formula & space group & case & theory & remark & result \\
\hline
AgPd2V & P4/mmm & - & PET-OMat-S (machine-learned potential) & without LO-TO splitting & highest Γ-point phonon frequency 248 cm^-1 \\
ZnCoPtZr & I-4m2 & - & TPSS & doubtful: it includes the strain energy of another functional's geometry & E_form -0.6 eV/atom \\
PdSrP & P-6m2 & - & HISS & - & electronic DOS in a window of about ±0.2 eV centered on the Fermi energy 0.325 states/eV per atom; average band velocity magnitude at E_F 7.770 10⁵ m/s \\
ZnCuAs & P6_3mc & +1.6% biaxial strain in the (11-20) plane & PET-MAD-S 1.6 (machine-learned potential) & - & volume per atom 18 A^3/atom \\
Cd5MgS4Se2 & Cm & - & DFT-HSE06 & - & average distance d_avg from Se to the 4 nearest atoms 2.627 Å \\
Al5Mo3 & Fmm2 & - & AM05 & - & E_form -0.1 eV/atom \\
Rh4Ti2SiGe & Cmmm & +1.5% biaxial strain in the (001) plane, other dimensions held & DFT-PBEsol & - & electronic DOS in a window of about ±0.2 eV centered on the Fermi energy 0.463 states/eV per atom; total energy per atom referenced to zero strain 10.44 meV per atom; ⟨σ_∥⟩ (tension positive) 7.866 GPa \\
plattnerite (PbO2) & - & +2.4% biaxial strain in the (100) plane & vdW-DF3-opt1 & - & total energy per atom referenced to zero strain 5.687 meV per atom; ⟨σ_∥⟩ (tension positive) 3.173 GPa \\
PbHgCu2SSe3 & Cm & - & DFT-PBEsol & without LO-TO splitting & highest Γ-point phonon frequency 288 cm^-1 \\
GaInSTe2 & Cc & -0.5% biaxial strain in the (001) plane & DFT-r2SCAN & - & total energy per atom referenced to zero strain 0.268 meV per atom; ⟨σ_∥⟩ (tension positive) -0.274 GPa \\
HgMg3Te4 & Amm2 & -1% uniaxial strain along [001] & DFT-PBEsol & doubtful & average high-frequency dielectric constant 7.353; static refractive index n(0) averaged over directions 2.712 \\
Ba4N2HCl & R-3m & - & DFT-HSE06 & - & average electron effective mass 0.75 m0 \\